{"compound": "monoclinic hafnium oxide", "system": "nearest-neighbor Sn_Hf–N_i pair, charge +2, spin 1/2, about C1 symmetry, nucleus: Hf with 7 O at 2.02 to 2.24 Å and 1 N at 2.60 Å, 2.6 Å from the atom with the most spin", "method": "HSE06", "net spin on the atom (in its Voronoi cell) [electrons]": 0.001}